Within SG4, Mg4NbO5 in I4/m is found to have a density of states N(E) averaged over approximately E_F ± 0.4 eV of 0.413 states/eV per atom.
Within WC, CoRhSi4 in I422 is found to have a density of states N(E) averaged over approximately E_F ± 0.4 eV of 0.346 states/eV per atom.
Within DFT-LDA, L10 IrMn (under uniaxial strain of +0.75% in the [001] direction) is found to have a density of states N(E) averaged over approximately E_F ± 0.4 eV of 1.093 states/eV per atom and a max. atomic spin moment m_s of 2.218 μ_B.
orthorhombic Ge₂NiSiSr in Fmm2, No. 42 was studied in r²SCAN, where its density of states N(E) averaged over approximately E_F ± 0.4 eV equals 0.330 states/eV per atom, its highest phonon frequency at q = 0 for the cell used in the calculation equals 319.2 cm-1 and its mixing enthalpy with respect to I4mm SrNiSi₃ and I4mm SrNiGe₃ equals 14.32 meV atom⁻¹.
Within GGA-PBEsol, tetragonal Al₆Co₃NiTi₂ in I4mm, No. 107 (pressure: 1.5 GPa) is found to have a density of states N(E) averaged over approximately E_F ± 0.4 eV of 0.630 states/eV per atom.
Within HSE, Al2InP3 in P6322 (-1.2% biaxial strain in the (10-10) plane) is found to have a density of states N(E) averaged over approximately E_F ± 0.4 eV of 0.230 states/eV per atom, a ΔE vs. the undeformed cell of 2.876 meV atom⁻¹ and an average in-plane stress (σ_xx + σ_yy)/2 (tensile > 0) of -2.310 GPa.
Within r²SCAN+rVV10+SOC, orthorhombic HfMn₃Ti₂V₆ in Immm, No. 71 ((001) plane strained biaxially by -3.6%, remaining dimensions unchanged) is found to have a density of states N(E) averaged over approximately E_F ± 0.4 eV of 0.918 states/eV per atom.
monoclinic ClCsO₂Rb in Cm, No. 8 was studied in PBEsol+D3(BJ) (remark: doubtful: the average over energy may be far from the value at the Fermi level itself, and can even change the other way), where its density of states N(E) averaged over approximately E_F ± 0.4 eV equals 1.068 states/eV per atom.
Within rVV10, orthorhombic B₄NbTi in Pmma, No. 51 (superlattice with a 2 + 2 repeat) is found to have a density of states N(E) averaged over approximately E_F ± 0.4 eV of 0.279 states/eV per atom.
Within r²SCAN, hexagonal InZnZr in P6₃/mmc, No. 194 is found to have a density of states N(E) averaged over approximately E_F ± 0.4 eV of 0.346 states/eV per atom and a highest phonon frequency at q = 0 for the cell used in the calculation of 225.5 cm-1.
trigonal C₃HfN₃Zr₅ in P3m1, No. 156 was studied in r²SCAN, where its density of states N(E) averaged over approximately E_F ± 0.4 eV equals 0.237 states/eV per atom.
Within DFT-LDA, CuMoO₄-III ((010) plane strained biaxially by -4.5%, remaining dimensions unchanged) (remark: not the ground state) is found to have a density of states N(E) averaged over approximately E_F ± 0.4 eV of 0.374 states/eV per atom, a max. atomic spin moment m_s of 0.000 μ_B and a spin polarization near the Fermi level of -32.95 %.
Ag10InSn in C2/m (-3% biaxial strain in the (001) plane) was studied in r²SCAN+SOC (remark: doubtful), where its density of states N(E) averaged over approximately E_F ± 0.4 eV equals 0.297 states/eV per atom.
cubic AuGaMg in F4̄3m, No. 216 was studied in GGA-PBEsol, where its density of states N(E) averaged over approximately E_F ± 0.4 eV equals 0.376 states/eV per atom.
Within HSE, orthorhombic FeMn₂Rh₃Zr₆ in Cmmm, No. 65 is found to have a density of states N(E) averaged over approximately E_F ± 0.4 eV of 0.343 states/eV per atom and a highest phonon frequency at q = 0 for the cell used in the calculation of 276.9 cm-1.
Within r²SCAN, ZrW2N3 in R32 is found to have a density of states N(E) averaged over approximately E_F ± 0.4 eV of 0.354 states/eV per atom.
monoclinic AgS in C2/m, No. 12 was studied in HSE (remark: doubtful: it relaxed to a cell whose proportions differ from the given one's by over 8%), where its density of states N(E) averaged over approximately E_F ± 0.4 eV equals 0.114 states/eV per atom and its highest phonon frequency at q = 0 for the cell used in the calculation equals 341.4 cm-1.
Within r²SCAN+SOC, monoclinic AgBaPSe₃ in P2₁/m, No. 11 is found to have a density of states N(E) averaged over approximately E_F ± 0.4 eV of 0.123 states/eV per atom.
trigonal As₃B₄In₂N₃ in P3m1, No. 156 was studied in DFT-LDA, where its density of states N(E) averaged over approximately E_F ± 0.4 eV equals 0.136 states/eV per atom.
orthorhombic Ag₅Al₄La₂Pt in Cmmm, No. 65 was studied in HSE, where its density of states N(E) averaged over approximately E_F ± 0.4 eV equals 0.449 states/eV per atom, its highest phonon frequency at q = 0 for the cell used in the calculation equals 298.4 cm-1 and its mixing enthalpy with respect to P6/mmm LaAg₃Al₂ and P6/mmm LaPt₃Al₂ equals 11.97 meV atom⁻¹.
tetragonal Ag₃Ca₆CuMg₂ in I4mm, No. 107 was studied in r²SCAN, where its density of states N(E) averaged over approximately E_F ± 0.4 eV equals 0.692 states/eV per atom, its highest phonon frequency at q = 0 for the cell used in the calculation equals 203.5 cm-1 and its mixing enthalpy with respect to P4/mmm Ca₃MgAg₂ and P4/mmm Ca₃MgCu₂ equals 4.129 meV atom⁻¹.
Within r²SCAN+D3(BJ), BaAg3Ga in I4mm is found to have a density of states N(E) averaged over approximately E_F ± 0.4 eV of 0.447 states/eV per atom.
Within HSE, trigonal Al₅GaN₅P in P3m1, No. 156 is found to have a density of states N(E) averaged over approximately E_F ± 0.4 eV of 0.067 states/eV per atom.
cubic H₂Lu was studied in GGA-PBEsol, where its density of states N(E) averaged over approximately E_F ± 0.4 eV equals 0.191 states/eV per atom, its isotropically averaged Drude plasma energy equals 5.145 eV and its ρ × λ (directional average) equals 13.69 10⁻¹⁶ Ω m².
triclinic Pt₅Sn in P1̄, No. 2 was studied in GGA-PBEsol, where its density of states N(E) averaged over approximately E_F ± 0.4 eV equals 0.795 states/eV per atom and its highest phonon frequency at q = 0 for the cell used in the calculation equals 185.3 cm-1.
hexagonal HfN₃Zr₂ in P6̄m2, No. 187 (at the lattice parameters of HfNb₂N₃) was studied in GGA-PBEsol, where its density of states N(E) averaged over approximately E_F ± 0.4 eV equals 0.296 states/eV per atom.
orthorhombic ordered Hf₁.₇₅Ti₀.₂₅N in Imm2, No. 44 was studied in r²SCAN, where its density of states N(E) averaged over approximately E_F ± 0.4 eV equals 0.394 states/eV per atom and its highest phonon frequency at q = 0 for the cell used in the calculation equals 570.7 cm-1.
Within r²SCAN, A15 IrNb₃ is found to have a density of states N(E) averaged over approximately E_F ± 0.4 eV of 0.678 states/eV per atom, a polycrystalline shear modulus in the Voigt-Reuss-Hill approximation of 111.6 GPa, a VRH Young's modulus of 289.1 GPa, a C11 of 451.3 GPa, a C12 of 127.7 GPa and a C44 of 86.64 GPa.
Within r²SCAN-L, orthorhombic FeMn₂Ni in Pmm2, No. 25 is found to have a density of states N(E) averaged over approximately E_F ± 0.4 eV of 1.330 states/eV per atom.
Cr2InB2 in Cmmm was studied in mTASK, where its density of states N(E) averaged over approximately E_F ± 0.4 eV equals 0.664 states/eV per atom.
tetragonal CaO₆RuSr₂ in I4/m, No. 87 was studied in r²SCAN, where its density of states N(E) averaged over approximately E_F ± 0.4 eV equals 0.282 states/eV per atom, its spin polarization near the Fermi level equals 97.41 %, its highest phonon frequency at q = 0 for the cell used in the calculation equals 753.1 cm-1 and its max. atomic spin moment m_s equals 1.207 μ_B.
Within DFT-LDA, monoclinic BiSSc₂ in C2/m, No. 12 is found to have a density of states N(E) averaged over approximately E_F ± 0.4 eV of 0.552 states/eV per atom.